Simulation summary

Formula & Symmetry & Method & Formation energy [eV/atom] \\
\hline
SrLa2MgIr & P4/mmm & r²SCAN & -0.4 \\